According to r²SCAN+rVV10, ThTl2Te3 in C2/m has a net spin moment of 0.00 μ_B/atom.

According to hybrid DFT (HSE06), mullite-type Al5O9B has a computed E_gap of 6.81 eV.

According to DFT (r2SCAN), hexagonal dicobalt germanide has an atomic volume of 11.5 Å3/atom.

At the DFT (r2SCAN) level, the (211) surface of TmMn4Si2 in P42/mnm shows a surface energy γ of 1.64 J/m².

At the hybrid DFT (HSE06) level, RhAgS2 in P2_1/m shows a computed smallest direct band-gap energy Eg,dir of 1.95 eV and a bandgap calculated with spin–orbit coupling (SOC) of 1.65 eV.

At the the RPA on the spins' coupling (on r²SCAN+U's orbitals) level, pseudobrookite iron(III) titanate shows a RPA ferromagnetic stabilization energy of -113 meV per magnetic atom.

At the r²SCAN+U level, Mn5Ti(PO4)6 in P1 shows a ρ of 3.38 g/cm^3 and an energy above the convex hull of competing phases of 37 meV/atom.

At the DFT (r2SCAN) level, the (10-14) surface of PbMgO3 in R3c (remark: may be polar) shows a surface energy γ of 1.41 J/m².

At the PBEsol+DMFT at 600 K with a fixed double counting level, L10 PtCo in P4/mmm shows a relative DMFT spectral weight of the magnetic ions at the poorer gap edge (taken as 0 for no gap or a gap set by a wide band) of 0.00 % and a DMFT average long-lived local moment per Co atom of 1.35 μB.

At the r²SCAN+U level, MgCoAs2O7 in C2 shows a largest atomic magnetic moment of 2.63 μB, a saturation magnetisation μ_0M_s of 0.00 T and an energetic preference for ferromagnetism over the lowest-lying alternative ordering of -1 meV per magnetic atom.

According to hybrid DFT (HSE06), half-Heusler MgLiSb in F-43m has a computed E_gap of 1.68 eV.

According to r²SCAN+rVV10, Fe5Ge2 in R-3m has a net spin moment of 1.74 μ_B/atom.